{"formula": "interstitial-type H defect near the boundary of non-crystalline Al₂O₃ on non-crystalline InGa₃Zn₂O₈", "case": "amorphous InGa₃Zn₂O₈ layer, 3.0 Å away from interface 2, bonded to 1 oxygen when the charge is +1, and to 1 gallium and 1 indium when it is -1", "xc": "r²SCAN", "remark": "one site in one model; one charge is only metastable; its depth differs with its charge; the same calculation in HSE06 missed its lab check", "transition level above valence band of amorphous InGa3Zn2O8 (+1/0) [eV]": 5.42}
{"formula": "near-interfacial V_O in an amorphous HfO₂/InGa₃Zn₂O₈ bilayer, both layers amorphous", "case": "d_int = 2.0 Å (in a-HfO₂, from interface #1)", "xc": "TASK", "remark": "one site in one model; one charge is only metastable; the same calculation in HSE06 missed its lab check", "transition level above valence band of amorphous InGa3Zn2O8 (+1/0) [eV]": 3.37}